{"formula": "triclinic WHfO₄", "sg": "P-1, no. 2", "xc": "r2SCAN meta-GGA", "density [g/cm³]": 10.20, "cohesive energy [eV/atom]": 7.12}
{"formula": "cubic perovskite strontium metasilicate", "xc": "a learned potential, harmonic, on a structure that the potential relaxed and DFT didn't", "lowest optical phonon at Γ (negative if imaginary) by a learned potential [cm⁻¹]": 264, "highest phonon at Γ without the LO shift by a learned potential [cm⁻¹]": 658, "lowest phonon among the waves that double the cell (negative if imaginary) by a learned potential [cm⁻¹]": 170, "most imaginary phonon (negative, or 0 if there is none) by a learned potential [cm⁻¹]": 0, "top of the phonon spectrum by a learned potential [cm⁻¹]": 855, "mean phonon frequency by a learned potential [cm⁻¹]": 418}